* Ga6Al12P3Si2As13 (P31m), middle pair: DFT (LDA) lattice parameter a 6.815 Å, unit-cell parameter c 19.65 Å, d<sub>min</sub>(Si–Si) 6.433 Å